Computed values

DFT (PBEsol) run on Al6CuNi3 (space group P3m1, no. 156) finished: density of states within about 0.4 eV of the Fermi level = 0.230 states/eV per atom
mBEEF run on In4Pd2Sc3 (space group P-6, no. 174) finished: density of states within about 0.4 eV of the Fermi level = 0.389 states/eV per atom
HSE06 hybrid DFT run on ordered Zr0.25Ti0.75Au (space group P4mm, no. 99), Zr-site Hf (Hf_Zr), substituted fraction x = 1/4 finished: density of states within about 0.4 eV of the Fermi level = 0.398 states/eV per atom
HSE12s run on GaZnAu6Ba2 (space group R-3m, no. 166) finished: density of states within about 0.4 eV of the Fermi level = 0.374 states/eV per atom
r2SCAN+rVV10 run on Zn7NiY2 (space group P-4m2, no. 115), neutral Ni antisite on the Zn site (Ni_Zn) (site 5 of 5), 30-atom supercell finished: density of states within about 0.4 eV of the Fermi level = 0.545 states/eV per atom
HSE06 hybrid DFT run on Mn2Co3Ge (space group P-3m1) finished: density of states within about 0.4 eV of the Fermi level = 0.324 states/eV per atom, spin polarisation near the Fermi level = -13.96 %, largest spin moment on one atom = 3.586 μB
MGGAC run on La4As2SbBi (space group P2/m, no. 10), neutral H interstitial defect (H_i), 32-atom supercell (remark: doubtful: the average over energy may be far from the value at the Fermi level itself, and can even change the other way) finished: density of states within about 0.4 eV of the Fermi level = 0.321 states/eV per atom
DFT (PBEsol) run on AgSn2Bi (space group P21/m), In substituting for Sn, 1 in 12 finished: density of states within about 0.4 eV of the Fermi level = 0.460 states/eV per atom
optB88-vdW run on fluorite-type CoSi2 (space group Fm-3m), Nb substituting for Si, 1 in 16 finished: density of states within about 0.4 eV of the Fermi level = 0.402 states/eV per atom
HSE06+D3(BJ) run on V2TiMoS8 (space group Pmm2) finished: density of states within about 0.4 eV of the Fermi level = 0.154 states/eV per atom, spin polarisation near the Fermi level = 18.66 %, largest spin moment on one atom = 0.909 μB
r2SCAN meta-GGA run on Ga9Au10Zn2Sb9 (space group P3, no. 143), pair in the far arrangement finished: density of states within about 0.4 eV of the Fermi level = 0.342 states/eV per atom
DFT (PBEsol) run on Ta2Si (space group I4/mcm, no. 140), Si-site Mn (Mn_Si), substituted fraction x = 1/8 finished: density of states within about 0.4 eV of the Fermi level = 0.620 states/eV per atom
WC run on ZrVN2 (space group P3m1) finished: density of states within about 0.4 eV of the Fermi level = 0.639 states/eV per atom
vdW-DF-cx run on Ga2Rh2Ge (space group C2/m, no. 12) finished: density of states within about 0.4 eV of the Fermi level = 0.515 states/eV per atom
r2SCAN+D3(BJ) run on Ta2V3Mo (space group R-3m) finished: density of states within about 0.4 eV of the Fermi level = 0.657 states/eV per atom
DFT (PBEsol) run on Sc5Ga2Te (space group Fmmm), Al substituting for Ga, 1 in 8 finished: density of states within about 0.4 eV of the Fermi level = 1.172 states/eV per atom